r2SCAN+rVV10 gives AgSbTe [C2/m, no. 12] a total DOS at the Fermi energy calculated with SOC of 0.20 per eV per atom. r2SCAN predicts that Sc4GeAsTe2 [P2/m, no. 10] has a total DOS at the Fermi energy calculated with SOC of 0.33 per eV per atom.